First-principles data

rigid-ion Morse (force field) predicts that Ba2SrTi3O9 (Pmm2) (ε_[100] = +0.5%, uniaxial) (remark: doubtful) has an E(ε) − E(0) of 0.137 meV atom⁻¹ and a uniaxial stress (tension positive) of 0.683 GPa.
HSEsol gives OsPAs (Pmn21) (at 6 GPa) a theoretical bandgap of 1.39 eV.
HSEsol gives a sheet of WMoS4 (remark: doubtful: the step to a band edge, which was taken from another method's bands, may not hold here) a theoretical bandgap of 0.32 eV.
PET-OMAD-S (machine-learned potential) gives Li3Ag3Sn2 (Pmm2) (biaxial ε∥ = +2%, (001) plane) an E(ε) − E(0) of 5.064 meV atom⁻¹ and a half-trace of the in-plane stress tensor (compression negative) of 2.080 GPa.
SevenNet-0+D3(BJ) (machine-learned potential) predicts that Li4SrSe2Br2 (P4/mmm) has an elastic stiffness coefficient c44 of 8.36 GPa.
DFT-PBE gives a sheet of HfPtSSe3 a hole effective mass (harmonic mean over directions) of 0.314 m₀.
DFT-PBE gives CdZnS2 (P-4m2) a lowest zone-center optical phonon frequency (negative if imaginary) of 68.17 cm^-1.
WC predicts that ferroelectric NaNO2 (ε_[001] = +0.8%, uniaxial) has a theoretical bandgap of 2.42 eV. Experiment gives unstrained NaNO2 (Imm2) an optical gap of 3.14 eV (single crystal, 298 K, approximate, optical absorption edge).
MACE-MPA-0 (machine-learned potential) predicts that HfZrSiGe (Pm) has a Hill shear modulus of 92.36 GPa and a Hill Young's modulus EH of 227.3 GPa.
BLYP predicts that CaAgNiP2 (I-4m2) has a density of states N(E) averaged over approximately EF ± 0.2 eV of 0.321 states/eV per atom.
GW (G₀W₀@PBE) predicts that InScN2 (P3m1) has a theoretical bandgap of 2.21 eV.
PW91 predicts that NiW (R-3m) (in the NiFe lattice) has a magnetization M of 0.00 Bohr magnetons per atom.